* 3C-SiC (F-43m), Y on Si's site: r2SCAN distance from the Y atom to its nearest neighbour, C (charge 0) 2.19 Å, displacement of the Y atom from the lattice site (charge 0) 0.16 Å, distance from the Y atom to its nearest neighbour, C (charge -1) 2.21 Å, displacement of the Y atom from the lattice site (charge -1) 0.02 Å